Al5O3N3 in Pmm2 by DFT (r2SCAN) => rms displacement along one axis at 0 K (Al) 0.043 Å, rms displacement along one axis at 0 K (O) 0.053 Å, rms displacement along one axis at 0 K (N) 0.048 Å
monoclinic C6H6CaCl2N2O in Pc by hybrid DFT (HSE06) => electronic permittivity 2.59, refractive index 1.61, birefringence 0.200, reflectance below the gap 0.054, electronic polarisability 19.3 Å³ per formula unit